Within ωB97M-V//ωB97X-D3(BJ), the gas-phase ion-pair formation e⁻ + BH2(CF3) → BH2⁺ + CF3⁻ + e⁻ (remark: not checked against measurements) is found to have a thermochemical reaction threshold ΔE(0 K) of 10.82 eV.
the gas-phase dissociative electron attachment e⁻ + MoF5(SH) → MoF5 + SH⁻ was studied in r2SCAN-D4//ωB97X-D3(BJ) (remark: not checked against measurements), where its thermochemical reaction threshold ΔE(0 K) equals -0.54 eV.
Within B2GP-PLYP-D3(BJ)//ωB97X-D3(BJ), the gas-phase dissociative electron attachment e⁻ + Sb(SH) → Sb + SH⁻ (remark: not checked against measurements) is found to have a thermochemical reaction threshold ΔE(0 K) of 0.16 eV.
Within B2GP-PLYP-D3(BJ)//ωB97X-D3(BJ), the gas-phase dissociative electron attachment e⁻ + Hdmap → CH3CH(CH2)OH⁻ + NMe2 (parent molecule: 1-dimethylamino-2-propanol) (remark: not checked against measurements) is found to have a thermochemical reaction threshold ΔE(0 K) of 2.81 eV.
Within B2GP-PLYP-D3(BJ)//ωB97X-D3(BJ), the gas-phase dissociative ionization e⁻ + AlCl2(StBu) → AlCl2⁺ + StBu + 2 e⁻ (remark: not checked against measurements) is found to have a thermochemical reaction threshold ΔE(0 K) of 11.64 eV.
the gas-phase dissociative ionization e⁻ + InCpCl2 → InCpCl + Cl⁺ + 2 e⁻ was studied in PBE0-D3(BJ)//ωB97X-D3(BJ) (remark: not checked against measurements), where its thermochemical reaction threshold ΔE(0 K) equals 16.57 eV.
the gas-phase dissociative ionization e⁻ + Rh(EtCp)(CO) → Rh(CO) + EtCp⁺ + 2 e⁻ was studied in r2SCAN-D4//ωB97X-D3(BJ) (remark: not checked against measurements; a ground state's spin is unsure), where its thermochemical reaction threshold ΔE(0 K) equals 10.82 eV.
Within r2SCAN-D4//ωB97X-D3(BJ), the gas-phase dissociative electron attachment e⁻ + Ga(SiMe3)Cl2 → Ga(SiMe3)Cl + Cl⁻ (remark: not checked against measurements) is found to have a thermochemical reaction threshold ΔE(0 K) of 0.73 eV.
the gas-phase dissociative electron attachment e⁻ + CrO2(NH2)2 → CrO2(NH2) + NH2⁻ was studied in r2SCAN-D4//ωB97X-D3(BJ) (remark: not checked against measurements; the double hybrid and the other functionals disagree; a structure keeps a stray imaginary mode), where its thermochemical reaction threshold ΔE(0 K) equals 2.38 eV.
the gas-phase dissociative electron attachment e⁻ + MnBr(CO)3 → Mn(CO)3⁻ + Br was studied in ωB97M-V//ωB97X-D3(BJ) (remark: not checked against measurements; the double hybrid and the other functionals disagree; a ground state's spin is unsure; spin-contaminated), where its thermochemical reaction threshold ΔE(0 K) equals 2.44 eV.
the gas-phase dissociative ionization e⁻ + Hf(EtCp)(NMe2) → Hf(NMe2) + EtCp⁺ + 2 e⁻ was studied in B2GP-PLYP-D3(BJ)//ωB97X-D3(BJ) (remark: not checked against measurements; a ground state's spin is unsure), where its thermochemical reaction threshold ΔE(0 K) equals 12.04 eV.
the dipolar dissociation (DD) channel e⁻ + TiF4(CO) → F⁻ + [TiF3(CO)]⁺ + e⁻ (gas phase) was studied in PBE0-D3(BJ)//ωB97X-D3(BJ) (remark: not checked against measurements), where its thermochemical reaction threshold ΔE(0 K) equals 10.35 eV.
the gas-phase dissociative electron attachment e⁻ + APTES → CH3CH2OSi(O)(OCH2CH3)CH2CH2CH2NH2⁻ + C2H5 (parent molecule: (3-aminopropyl)triethoxysilane) was studied in ωB97M-V//ωB97X-D3(BJ) (remark: not checked against measurements), where its thermochemical reaction threshold ΔE(0 K) equals 0.45 eV.
Within ωB97M-V//ωB97X-D3(BJ), the gas-phase dissociative ionization e⁻ + MoO2(Me-amd)2 → MoO2(Me-amd) + Me-amd⁺ (rearranged) + 2 e⁻ (Me-amd: N,N'-dimethylacetamidinato) (remark: not checked against measurements) is found to have a thermochemical reaction threshold ΔE(0 K) of 10.93 eV.
Within B2GP-PLYP-D3(BJ)//ωB97X-D3(BJ), the dissociative attachment of a free electron to SiH2(AsH3) (gas phase, products SiH(AsH3)⁻ and H) (remark: not checked against measurements; a ground state's spin is unsure) is found to have a thermochemical reaction threshold ΔE(0 K) of 2.51 eV.
Within B2GP-PLYP-D3(BJ)//ωB97X-D3(BJ), the gas-phase dissociative electron attachment e⁻ + ReO2Me → ReO2 + CH3⁻ (remark: not checked against measurements) is found to have a thermochemical reaction threshold ΔE(0 K) of 3.57 eV.
Within ωB97M-V//ωB97X-D3(BJ), the gas-phase dissociative ionization e⁻ + In(OiPr)3 → In(OiPr)2 + OiPr⁺ (rearranged) + 2 e⁻ (remark: not checked against measurements) is found to have a thermochemical reaction threshold ΔE(0 K) of 8.69 eV.
Within B2GP-PLYP-D3(BJ)//ωB97X-D3(BJ), the gas-phase electron–GeF4(OH2) collision process yielding the GeF3(OH2)⁺ fragment ion, a neutral F atom and 2 free electrons (remark: not checked against measurements) is found to have a thermochemical reaction threshold ΔE(0 K) of 12.87 eV.
Within CCSD(T)//ωB97X-D3(BJ), the gas-phase dissociative ionization e⁻ + GaMeBr2 → GaBr2⁺ + CH3 + 2 e⁻ (remark: not checked against measurements) is found to have a thermochemical reaction threshold ΔE(0 K) of 10.95 eV.
Within PBE0-D3(BJ)//ωB97X-D3(BJ), the dipolar dissociation (DD) channel e⁻ + TiBr4 → Br⁻ + [TiBr3]⁺ + e⁻ (gas phase) (remark: not checked against measurements) is found to have a thermochemical reaction threshold ΔE(0 K) of 8.58 eV.
electron-impact production of Br⁺ from gaseous SiBr with neutral Si and 2 free electrons in the final state was studied in ωB97M-V//ωB97X-D3(BJ) (remark: not checked against measurements), where its thermochemical reaction threshold ΔE(0 K) equals 15.44 eV.
Within B2GP-PLYP-D3(BJ)//ωB97X-D3(BJ), the process SiH2(g) + e⁻ → SiH(g) + H⁺(g) + 2e⁻ (remark: not checked against measurements) is found to have a thermochemical reaction threshold ΔE(0 K) of 16.72 eV.
the gas-phase dissociative ionization e⁻ + YCl2(OiPr) → YCl(OiPr)⁺ + Cl + 2 e⁻ was studied in B2GP-PLYP-D3(BJ)//ωB97X-D3(BJ) (remark: not checked against measurements), where its thermochemical reaction threshold ΔE(0 K) equals 11.14 eV.
the dissociative attachment of a free electron to CHClBr (gas phase, products CClBr⁻ and H) was studied in r2SCAN-D4//ωB97X-D3(BJ) (remark: not checked against measurements), where its thermochemical reaction threshold ΔE(0 K) equals 1.84 eV.